DFT results

Q: What does SevenNet-l3i5 (machine-learned potential) give for orthorhombic Mo3Ti (Cmmm, no. 65) (remark: without LO-TO splitting)?
A: The top zone-centre optical mode is 230 cm-1.